First-principles data

At the VASP (PBE, full mesh) level, the Se defect in 1.5e14 cm⁻³ doped Si of thickness 3 µm shows a last defect level's depth below E$_{c}$ of 0.433 eV and a decimal logarithm of the dark-current density J$_{d}$ of -16.4 A/cm².